Computed values

Formula	Symmetry	System	Functional	Remark	Result
MnB$_2$	No. 191	(0001) biaxial strain, ε = +0.8%	PET-OMat-S (machine-learned potential)	-	strain energy 2.237 meV atom⁻¹; mean in-plane stress σ$_∥$ (positive = tensile) 5.886 GPa
AuPd	No. 166	+2.4% uniaxial deformation along [1$\bar{1}$00]	PET-OMAD-S (machine-learned potential)	-	strain energy 3.064 meV atom⁻¹; uniaxial stress (+ tensile, − compressive) 2.590 GPa
Pb3Sn2S2Se3	R3m	+3% biaxial strain in the (001) plane, other dimensions held	PBE	-	strain energy 9.377 meV atom⁻¹; mean in-plane stress σ$_∥$ (positive = tensile) 1.796 GPa
InSc$_4$Y$_2$N$_7$	No. 107	under +0.75% shear between [100] and [001]	PBEsol	-	strain energy 0.287 meV atom⁻¹; shear stress 0.998 GPa
BiSbTe$_3$	No. 160	(0001) biaxial strain, ε = -2.25%	CHGNet 0.3.0+D3(BJ) (machine-learned potential)	-	strain energy 1.719 meV atom⁻¹; mean in-plane stress σ$_∥$ (positive = tensile) -0.375 GPa
Ti$_2$Hf$_3$N$_5$	No. 166	+2% uniaxial deformation along [0001]	PET-OMat-S (machine-learned potential)	-	strain energy 4.362 meV atom⁻¹; uniaxial stress (+ tensile, − compressive) 6.320 GPa
willemite-II Si$_3$N$_4$	-	(001) biaxial strain, ε = +3%	PET-OMat-S+D3(BJ) (machine-learned potential)	-	strain energy 20.67 meV atom⁻¹; mean in-plane stress σ$_∥$ (positive = tensile) 11.16 GPa
SnGeSe4	P21/c	+1.6% uniaxial strain along [010], other dimensions held	PET-OMat-S (machine-learned potential)	-	strain energy 1.108 meV atom⁻¹; uniaxial stress (+ tensile, − compressive) 0.800 GPa
Cu3AgBr4	P-43m	-2% biaxial strain in the (001) plane	PBE	-	strain energy 1.752 meV atom⁻¹; mean in-plane stress σ$_∥$ (positive = tensile) -0.533 GPa
AlGa$_2$Sc$_3$N$_6$	No. 156	(0001) biaxial strain, ε = +1.5%	PBE	-	strain energy 4.095 meV atom⁻¹; mean in-plane stress σ$_∥$ (positive = tensile) 3.376 GPa
Zr2WGe6	C222	+3% shear strain between [100] and [010]	PET-OMat-S (machine-learned potential)	-	strain energy 4.238 meV atom⁻¹; shear stress 2.611 GPa
SnSi$_5$C$_4$Ge$_2$	No. 8	(010) biaxial strain, ε = +2.25%	r2SCAN	doubtful	strain energy 14.10 meV atom⁻¹